Compound & Space group & Case & Method & Remark & Result & lab value \\
\hline
K2FrF3 & P-3m1 & +2.4% uniaxial strain parallel to [0001] & PBEsol & - & volume 21.9 Å³/atom & - \\
Cd4SeTe3 & P3m1 & - & revTPSS & doubtful: it includes the strain energy of another functional's geometry & formation energy -0.39 eV/atom & - \\
Hf4AuC2As & P-6m2 & - & PBEsol & - & lowest optical phonon at the zone centre (negative if imaginary) 56.77 cm⁻¹; resistivity from phonons at 300 K (in the basal plane) 23.21 μΩ cm; resistivity from phonons at 300 K (along c) 184.1 μΩ cm; electron-phonon coupling constant λ 0.407; electrons' mean free path at 300 K 5.609 nm & - \\
EuNiZnAl2 & I4mm & - & PET-OMat-S (machine-learned potential) & - & volume 18.6 Å³/atom & - \\
orthorhombic perovskite magnesium metagermanate & - & - & SOGGA & - & mean electronic relative permittivity 4.000; long-wavelength refractive index (mean over directions) 2.000 & MgGeO3 (phase not stated): refractive index 1.759 (at 589 nm, greatest principal value) \\
ScCsTe2 & R-3m & - & LDA & - & formation energy -1.28 eV/atom & - \\
zincblende gallium(III) antimonide & F-43m & -1.5% (110) biaxial strain & r²SCAN+D4 & - & calculated band gap 0.56 eV & unstrained GaSb (sphalerite, F-43m): band gap 0.68 eV (298 K) \\
In2CaSiGe & C2/m & - & HSE06 & - & formation energy -0.23 eV/atom & - \\
BaNa4P2 & R-3m & at the lattice parameters of Na4RaP2 & HSE06 & - & lowest optical phonon at the zone centre (negative if imaginary) 60.40 cm⁻¹ & - \\
Zr4AgAl3 & Pmmm & - & PET-OMAD-S (machine-learned potential) & - & lowest optical phonon at the zone centre (negative if imaginary) 85.38 cm⁻¹ & - \\
LiN3 & R-3m & - & WC & - & formation energy -0.31 eV/atom & LiN3 (C2/m): formation enthalpy 2.6 kcal/mol, or 0.0282 eV/atom (298 K) \\
InScCs2Br6 & R-3 & - & optPBE-vdW & - & volume 38.8 Å³/atom & - \\
Bi2Zn4IBr & I-4 & - & r2SCAN & - & volume 31.3 Å³/atom & - \\
antiperovskite InLa3O & Pm-3m & - & PBEsol & - & volume 25.2 Å³/atom & - \\
AuBa2As & Fm-3m & - & HISS+SOC & without LO-TO splitting & highest zone-center phonon frequency 101 cm-1 & - \\
AlScBeSe4 & I-4 & - & HSE06 & - & calculated band gap 3.01 eV & - \\